At the r²SCAN+rVV10 level, C₇H₄BrNO₃ (#14) shows a zz component of the N electric-field-gradient tensor in its principal axis system of -2.18 ×10²¹ V/m², an asymmetry parameter of the electric field gradient at N of 0.30, a magnitude of e²qQ/h at the N site of 1.08 MHz, a highest nuclear quadrupole resonance frequency of nitrogen of 0.888 MHz, a zz component of the Br electric-field-gradient tensor in its principal axis system of 81.9 ×10²¹ V/m² and an asymmetry parameter of the electric field gradient at Br of 0.19.
According to r2SCAN, Au₂La₃N (#15) has a zz component of the N electric-field-gradient tensor in its principal axis system of 2.84 ×10²¹ V/m², an asymmetry parameter of the electric field gradient at N of 0.12, a magnitude of e²qQ/h at the N site of 1.40 MHz and a highest nuclear quadrupole resonance frequency of nitrogen of 1.09 MHz.